DFT results

Calculations on B1 In1 N2 in P3m1, no. 156 with vdW-DF yield a me* of 0.14 m_e.

With PBEsol, we obtain for ScZnAlO4 in R3m a me* of 0.31 m_e.

Calculations on Hf1 S4 Sn1 in Imma, no. 74 ((010) biaxial strain, ε = -0.75%) with PBE (remark: doubtful: the gap is so narrow that the bands may be inverted) yield a me* of 0.16 m_e.

With PBE, we obtain for O4 Si1 Ti1 in F222, no. 22 (remark: doubtful) a me* of 2.15 m_e.

Calculations on ZnAl6SiN8 in Pm with PBE yield a me* of 0.30 m_e.

Calculations on CaCN2 in R-3m (-2.4% uniaxial strain along [11-20]) with SCAN yield a me* of 0.59 m_e.

With PBEsol, we obtain for Al1 N2 Sc1 in P4/mmm, no. 123 a me* of 0.21 m_e.

Calculations on F1 N1 Sr1 Zn1 in P4/nmm, no. 129 with PBE yield a me* of 0.30 m_e.

Calculations on In2Al2PSb3 in Pmm2 with PBEsol (remark: doubtful) yield a me* of 0.05 m_e.

Calculations on C2 Si1 Ti1 in P3m1, no. 156 with LDA (remark: doubtful) yield a me* of 0.29 m_e.

Calculations on β-K2CO3 in C2/c, no. 15 with PBE yield a me* of 0.60 m_e.

With GFN1-xTB (tight binding), we obtain for Cl1 Cu4 I3 in Cm, no. 8 (+5.4% shear, axes [001] and [010]) a me* of 0.23 m_e.

Calculations on Hg6Si2O7 in C2/m (+0.8% uniaxial strain along [100]) with LDA yield a me* of 0.65 m_e.

Calculations on Ba2 La1 O6 Ta1 in C2/m, no. 12 ((001) biaxial strain, ε = +1%) with PBEsol (remark: doubtful) yield a me* of 0.75 m_e.

Calculations on Cd3 Mg1 S3 Se1 in P3m1, no. 156 with PBE yield a me* of 0.14 m_e.

Calculations on Pb3ZrTi2O9 in Cm (-0.5% biaxial strain in the (001) plane) with WC (remark: doubtful) yield a me* of 0.79 m_e.

With BLYP, we obtain for Ca1 Cd4 P4 Sr1 in C2/m, no. 12 a me* of 0.10 m_e.

Calculations on C1 Li2 Se3 in C2/m, no. 12 with PBE (remark: doubtful: the gap is so narrow that the bands may be inverted) yield a me* of 0.62 m_e.

Calculations on Al1 Bi2 O6 Sc1 in R3, no. 146 (+3% biaxial strain parallel to (0001), zero out-of-plane strain) with PBEsol yield a me* of 0.56 m_e.

With PBE, we obtain for Ca1 Cd1 Te3 Zn1 in P3m1, no. 156 a me* of 0.10 m_e.

Calculations on Br6 K3 Mo1 in Fm-3m, no. 225 with r2SCAN (remark: doubtful) yield a me* of 1.71 m_e.

With PBEsol, we obtain for LaYGa2O6 in P4/mmm (at 9 GPa) a me* of 0.50 m_e.

With PBE, we obtain for Au1 K1 S5 in Ibam, no. 72 (+2.4% shear, axes [010] and [001]) (remark: doubtful: the differences between the cells may be largely numerical noise or rounding) a me* of 0.92 m_e.

With PBEsol+U, we obtain for Mg4HfTiO8 in P2221 (remark: doubtful) a me* of 5.23 m_e.